According to r2SCAN meta-GGA, Ba2Zr7O16 (R-3) has a bulk modulus B of 187 GPa.
At the r2SCAN meta-GGA level, Pb(N3)Br (#62) shows a bulk modulus B of 28 GPa.
According to r2SCAN meta-GGA, ScMg3 (#123) has a bulk modulus B of 44 GPa.
At the r2SCAN+U level, Ba2W3O10 (#12) shows a bulk modulus B of 124 GPa.
According to r2SCAN+rVV10, trigonal antimony triiodide has a bulk modulus B of 13 GPa.
At the r2SCAN+rVV10 level, Sr4Sb2S (#64) shows a bulk modulus B of 35 GPa.
At the r2SCAN meta-GGA level, SrAg3Zn2 (#63) shows a bulk modulus B of 60 GPa.
At the r2SCAN meta-GGA level, Ti5Zn2Sn (#139) shows a bulk modulus B of 115 GPa.
At the r2SCAN meta-GGA level, Y2Ni2Ag (#127) shows a bulk modulus B of 86 GPa.
At the r2SCAN meta-GGA level, Sc3Pt2Si4 (C2/m) shows a bulk modulus B of 135 GPa.
According to r2SCAN meta-GGA, Sc2TiZnO (P4/mmm) has a bulk modulus B of 117 GPa.
At the r2SCAN meta-GGA level, Sc6Ni2In (#71) shows a bulk modulus B of 77 GPa.